First-principles data

## hydroxylated α-Al2O3(0001), with 15.3 bridging OH per nm², ordered monolayer of the silanetriol C11H26O4Si (O-H* + R-Si(OH)3 → O-Si(OH)2R* + H2O, R = 11-hydroxyundecyl)
rev-vdW-DF2 results
remark: not checked against measurements; the silanes aren't cross-linked; a small difference, which magnifies errors
differential reaction energy per molecule from 3.41 to 5.11 molecules/nm² (negative = favorable): -0.1 eV

## zinc-blende InP, Mo_i
HSE06 results
remark: a lower state may be missing; a further charge may be stable; this method missed its lab check
lowest stable charge state: 0.00 e

## Σ21 (4-21)[11-2] symmetric tilt grain boundary in rock-salt TaC
r²SCAN results
d_min(C-C): 1.52 Å
minimum C-Ta distance: 2.03 Å
d_min(Ta-Ta): 2.57 Å

## amorphous Si46N32C26H28 (SiCN:H, [H] = 21 at.%), reaction Si-H + H2O → Si-OH + H2 of one molecule with one Si-H bond, at one 1.49 Å bond picked for a low transition state and for a low product, with the attacked Si bonded to 1 H and 3 N, and the leaving H to 1 Si, with the molecule beside it, before it reacts
r²SCAN+rVV10 results
remark: the glass is a bond-switching model
Bader effective charge of the Si being attacked: 2.97 e
AIM charge on the departing hydrogen atom: -0.67 e
atoms-in-molecules (AIM) net charge of the molecule's oxygen: -1.26 e
net atomic charge of the transferred H from Bader analysis: 0.62 e

## SiCl3I* on Si-terminated t-MoSi2(112)
optB88-vdW//rev-vdW-DF2 results
remark: the same calculation in rev-vdW-DF2 missed its lab check
chemisorption or physisorption energy (negative if bound): -0.63 eV
formation energy referenced to gas-phase HCl, SiH4, HI and H2: -3.72 eV

## H-free amorphous silicon oxycarbide with 9 at.% C (Si42C10O64 model), one NO molecule, one supercell's bottleneck, ring window of 7 Si + 7 O atoms, centered 2.29 Å from the nearest atom of the guest-free host, minimum contact distance d(O–O) = 2.50 Å
r²SCAN+rVV10 results
remark: the glass is a bond-switching model; the search can miss sites where the gas takes an electron or reacts; the barrier is only a lower bound for its path
hop length: 2.9 Å
largest net host-atom displacement for the hop across the barrier: 0.2 Å
single-jump E_a from the less stable side (coarser settings): 0.02 eV
single-jump E_a from the more stable side (coarser settings): 0.73 eV

## amorphous In-Ga-Zn-O (In:Ga:Zn = 3:1:1), mean spectrum of 8 random O atoms, non-defective cell, melt-quench realization 4, spectrum broadened by 1 eV, photon energies calibrated using the experimental ZnO peak
LAK with a full core hole on r²SCAN geometries results
remark: such values missed their lab check; a learned potential made the glass
O K-edge absorption threshold (taken at a cross-section of 0.25 Mb): 531.75 eV
centroid energy of the O K-edge absorption spectrum between 528 and 548 eV: 538.38 eV
O K-edge NEXAFS peak position (1st of 2): 533.7 eV
E_peak (O K-edge XAS, 2nd of 2 peaks): 537.0 eV

## the gas-phase reaction ZrCp(NMe2)3 + HF → ZrF(NMe2)3 + CpH
ωB97M-V//PBE0-D3(BJ) results
remark: not checked against measurements; the barrier from the reactants' complex may be much higher
one-step barrier height in enthalpy at 298 K with respect to the free reactants: 34.7 kJ mol⁻¹
Gibbs free energy of activation at 298 K and 1 bar (one step, relative to separated reactants): 77 kJ mol⁻¹
Gibbs free energy of activation at 500 K and 1 bar (one step, relative to separated reactants): 106 kJ mol⁻¹
Gibbs free energy of activation at 700 K and 1 bar (one step, relative to separated reactants): 136 kJ mol⁻¹